DFT results

DFT (r2SCAN) run on orthorhombic Sc₆Ni₂Rh (Immm) finished: formation energy = -0.46 eV atom⁻¹